Calculations on Hg substituting for Ga in InGaSe2 in P63mc (under -1.5% of biaxial strain in the (0001) plane, 1 in 8) with PBE+D3(BJ) yield an a of 3.831 Å, a c-axis length of 16.40 Å, an avg. dopant–NN distance (4 neighbors) of 2.683 Å and a relative change in mean atomic volume of -1.273 %.

Calculations on monoclinic intermetallic TiTa₂Al₉ in C2/m with SevenNet-0 (machine-learned potential) yield an E_f of -0.3 eV/atom.

Calculations on the orthorhombic ordered Ga₀.₂Al₀.₈P(100) surface in Imm2 (thickness t = 5.8 Å) with PET-OMAD-S+D3(BJ) (machine-learned potential) yield a surface energy γ of 1.3 J m⁻².

With PBE+D3(BJ), we obtain for Ga substituting for Mo in TaMoS4 in P-6m2 (1 in 4) an a of 3.271 Å, a c-axis length of 11.94 Å, an avg. dopant–NN distance (6 neighbors) of 2.474 Å and a relative change in mean atomic volume of 2.206 %.

With DFT (PBE), we obtain for the neutral Cᵢ defect in rhombohedral zirconium niobium carbide Zr₃NbC₄ in R3̄m (32 atoms per supercell, pure elements as reference) (remark: doubtful: it includes the strain energy of another functional's geometry) a formation energy of 4.2 eV.

With DFT (PBEsol), we obtain for the (001) surface of rock-salt ZrN in Fm-3m (9.2 Å film) a DOS within ~0.2 eV of EF of 0.435 states/eV per atom.

Calculations on the hexagonal intermetallic MgAu₂Al(101̄0) surface in P6₃/mmc (thickness t = 11.5 Å) with r2SCAN+D3(BJ)-ATM (remark: doubtful: it includes the strain energy of another functional's geometry) yield a surface energy γ of 1.6 J m⁻².

With revPBE+D3(BJ), we obtain for the monoclinic Sb₂STe₂(010) surface in C2/m (thickness t = 6.2 Å) an electron affinity (EA) of 4.5 eV.

With PET-OMat-S (machine-learned potential), we obtain for Pt2LiAg3H4 in C2 a ΘD (elastic) of 196.4 K.

With r2SCAN meta-GGA, we obtain for orthorhombic titanium tantalum molybdenum silicide TiTa₂MoSi₈ in Pmm2 a calculated energy gap of 0.0 eV.

Calculations on an atomically thin sheet of rhombohedral indium telluride In₂Te₃ in R3̄m (2 monolayers) with PBE+D3(BJ) yield a cleavage energy Ecl of 0.5 J m⁻².

Calculations on a neutral Zr interstitial in ZrTiSi4 in Amm2 (30-atom cell) with DFT (PBEsol) yield a largest host-atom relaxation distance of 3.942 Å.

With DFT (PBEsol), we obtain for tetragonal strontium lead ruthenium oxide SrPbRu₂O₆ in I4̄2m (remark: doubtful: the cell and its end members may not have kept one structure) a mixing energy relative to SrRuO₃ and PbRuO₃ in the I4/mcm structure of 0.534 meV/atom.

Calculations on the Cu_Hg defect in rhombohedral ordered Hg₀.₅Zn₀.₅Se₀.₅Te₀.₅ in R3m (1 out of 7) with PBE+D3(BJ) (remark: doubtful: it includes the strain energy of another functional's geometry) yield an energy of substitution of 1.0 eV.

Calculations on AgCd in P-6m2 with DFT (PBEsol) yield a DOS within ~0.2 eV of EF of 0.309 states/eV per atom and a mean Fermi speed of 12.39 10⁵ m/s.

With PET-OMAD-S (machine-learned potential), we obtain for rhombohedral ordered BiSb₀.₂₅As₀.₇₅ in R3m a GH of 21.88 GPa, a Hill Young's modulus EH of 56.04 GPa, a C11 of 84.62 GPa, a C12 of 31.01 GPa, a C13 of 28.90 GPa and a C33 of 49.58 GPa.

Calculations on the orthorhombic vanadium tantalum oxide VTaO₄(100) surface in Cmmm (thickness t = 9.9 Å) with DFT (PBE) yield a work function Φ of 4.2 eV.

Calculations on the Cl_O defect (site 2 of 3) in thortveitite-type Cd₂As₂O₇ (1 out of 21) with PW91 yield an energy of substitution of 1.1 eV.

Calculations on a neutral Pt vacancy (site 1 of 2) in Pt3Ag in Cmmm (under +0.5% of biaxial strain in the (110) plane, 32-atom cell) with DFT (PBEsol) yield a DOS within ~0.4 eV of EF of 0.888 states/eV per atom.

Calculations on orthorhombic tantalum molybdenum tungsten carbide Ta₃MoWC₅ in Imm2 with DFT (PBEsol) yield a DOS within ~0.4 eV of EF of 0.413 states/eV per atom.

Calculations on the Ga_Sn defect (site 2 of 6) in trigonal Sn₆C₅Ge in P3m1 (1 out of 18) with DFT (PBEsol) yield an energy of substitution of -1.5 eV.

With DFT-LDA, we obtain for the neutral v_O defect (next to 6 Mg) in trigonal magnesium cadmium zinc oxide MgCdZnO₃ in P3̄m1 (48 atoms per supercell, pure elements as reference) (remark: doubtful: it includes the strain energy of another functional's geometry) a formation energy of 6.5 eV.

Calculations on the neutral v_Se defect (next to 3 Mo) in hexagonal ordered W₀.₅Mo₀.₅Se₂ in P6̄m2 (-1.2% biaxial (0001) strain, 24-atom supercell, elemental reference states) with PET-OMat-S+D3(BJ) (machine-learned potential) yield a formation energy of 3.2 eV.

With r2SCAN meta-GGA, we obtain for the tetragonal niobium arsenide NbAs₂(110) surface in I4/mmm (thickness t = 4.8 Å) a DOS within ~0.2 eV of EF of 0.632 states/eV per atom.

With DFT (PBE), we obtain for the cubic intermetallic GdLi(110) surface in Pm3̄m (thickness t = 5.2 Å) a highest spin magnetic moment among all atomic sites of 7.144 μB.

With r2SCAN meta-GGA, we obtain for the tetragonal intermetallic Ca₂Au₂Pb(100) surface in P4/mbm (thickness t = 7.9 Å) a work function Φ of 3.2 eV.

With DFT (PBE), we obtain for a neutral Si-on-Ge antisite (site 3 of 4) in Ge4SnSiN8 in P1 (28-atom cell, from the pure elements) a formation energy of -2.3 eV.

Calculations on trigonal Pb₂CdS₂Se in P3m1 with DFT (PBE) yield a calculated width of the largest electronic gap close to EF of 0.669 eV and a calculated E_LUMO − E_HOMO of 0.669 eV.

Calculations on ZrSnSe2S2 in P2/m with DFT-LDA (remark: doubtful: it includes the strain energy of another functional's geometry) yield an E_f of -1.0 eV/atom.

When Cs2SnBr6 (Fm-3m) is measured, a = 10.79 Å (J1_1 (K2PtCl6 type), diffraction). Calculations on vacancy-ordered double perovskite Cs2SnBr6 in Fm-3m with DFT (PBEsol) yield an a of 10.81 Å, a volumetric mass density of 4.546 g/cm3, an average nearest-neighbour interatomic distance of 2.889 Å and a shortest interatomic distance of 2.623 Å.

Calculations on MgMn6Sn5Ge in P6mm with DFT (PBEsol) yield an E_f of 0.0 eV/atom.

With r2SCAN+D3(BJ)+SOC, we obtain for an atomically thin sheet of rhombohedral Bi₂SSeTe in R3m (2 monolayers) (remark: doubtful) an IP of 5.6 eV.